Crystal, Space group, Theory, Remark, Magnetic moment per atom [μB per atom]
ilmenite-type ZnGeO₃, -, DFT-r2SCAN, -, 0.00
La2Mg3Ge3, Pnma, DFT-r2SCAN, -, 0.00
Mg3B2Te6, R-3c, DFT-r2SCAN, -, 0.00
C2 Hf1 O5, No. 15, r2SCAN+rVV10, -, 0.00
strontium zirconium vanadium nitride SrZr₂VN₅, No. 36, DFT-r2SCAN, -, 0.00
CsKP2, P212121, r2SCAN+rVV10, -, 0.00
zirconium tin silicide Zr₆SnSi₂, No. 189, DFT-r2SCAN, -, 0.00
vanadium oxide V₅O₈, No. 61, r2SCAN+U, -, 0.69
Ho2CrO2S4, P-1, r2SCAN+rVV10, 4f moments left out; the magnetic order is undecided, 0.30
copper chromium selenide Cu₄CrSe₅, No. 164, r2SCAN+rVV10, the magnetic order is undecided, 0.25
Cu2 Ge2 Rh1 Si2 Ti2, No. 19, DFT-r2SCAN, -, 0.00
Co₂IrBi intermetallic, No. 12, r2SCAN+rVV10, the magnetic order is undecided, 1.06
TiMo₃Sn₂ intermetallic, No. 156, DFT-r2SCAN, the magnetic order is undecided, 0.03
zinc beryllium telluride ZnBe₂Te₃, No. 5, r2SCAN+rVV10, -, 0.00
α-Zn₂V₂O₇, No. 15, DFT-r2SCAN, -, 0.00
Ta2MoN, Pmma, DFT-r2SCAN, -, 0.00
Be2SiO4, Pmn21, DFT-r2SCAN, -, 0.00
lanthanum yttrium hydride LaYH₄, No. 123, DFT-r2SCAN, -, 0.00
F6 K1 Sb1, No. 225, DFT-r2SCAN, -, 0.00
titanium molybdenum manganese silicide TiMoMn₂Si₂, No. 26, DFT-r2SCAN, -, 0.69
Nb₂Fe intermetallic, No. 136, DFT-PBEsol, -, 0.00
MoBe₃ intermetallic, No. 166, DFT-r2SCAN, -, 0.00
tantalum silicide Ta₄Si, No. 2, DFT-r2SCAN, -, 0.00
strontium oxide SrO₂, No. 15, DFT-r2SCAN, -, 0.00
protactinium aluminum carbide Pa₂AlC₂, No. 63, DFT-r2SCAN, -, 0.00
lanthanum cobalt silicide LaCoSi, No. 129, DFT-r2SCAN, -, 0.00
tantalum molybdenum oxide TaMoO₅, No. 15, r2SCAN+U, the magnetic order is undecided, 0.14
Ag2 Ge1 Hg2 O5, No. 5, r2SCAN+rVV10, -, 0.00
cobalt indium fluoride CoInF₇, No. 4, r2SCAN+U+rVV10, -, 0.00
Al2 F1 H1 Mg2 Mn1 O19 P4 V3, No. 6, r2SCAN+U, the magnetic order is undecided, 0.00
B1 N5 Sc4, No. 29, DFT-r2SCAN, -, 0.00
Nb5CuB3, C2/m, DFT-r2SCAN, -, 0.00